DFT results

With DFT-r2SCAN, we obtain for Mo3Ti5 (P4/mmm) (-1.5% uniaxial strain along [001]) a volume of 16.2 Å³/atom.
Calculations on ordered FeCo2Si1.5Ge0.5 (Pmm2) (-2% uniaxial strain along [001]) with DFT-r2SCAN yield a net moment of 0.61 μB/atom.